With MACE-MPA-0 (machine-learned potential), we obtain for anatase TiO2 in I41/amd (-1.2% biaxial strain in the (001) plane) a strain energy per atom of 2.539 meV/atom and an average in-plane stress (σxx + σyy)/2 (tensile > 0) of -2.780 GPa. With PET-OMat-S (machine-learned potential), we obtain for FeMnNi6 in P4/mmm (biaxial ε∥ = +1.2%, (110) plane) a strain energy per atom of 3.564 meV/atom and an average in-plane stress (σxx + σyy)/2 (tensile > 0) of 4.229 GPa. Calculations on ordered Zn0.5Cd0.5Te in R3m (biaxial ε∥ = +2.25%, (0001) plane) with bond-order (force field) yield a strain energy per atom of 8.344 meV/atom and an average in-plane stress (σxx + σyy)/2 (tensile > 0) of 1.851 GPa. With PBEsol, we obtain for ordered Ge0.125Si0.875 in R3m (uniaxially strained by -3% along [0001]) a strain energy per atom of 10.12 meV/atom and a uniaxial stress σ (positive in tension) of -5.270 GPa.